First-principles data

- boron phosphide (BP) (F-43m), mode I cleavage on (100), cut between atomic planes 1.13 Å apart, with P outermost on one side and B on the other: r2SCAN+rVV10 on r2SCAN geometries (remark: not checked against measurements) peak traction (in rigid separation, estimated at r2SCAN's peak opening) 71.7 GPa